## Be2F3I (#8)
r²SCAN+rVV10 results
formation energy from the elements: -2.70 eV/atom